{"formula": "HgPb2Cl4", "sg": "C2/m", "xc": "DFT-r2SCAN", "average distance from the Cl site to its first coordination shell [Å]": 3.036}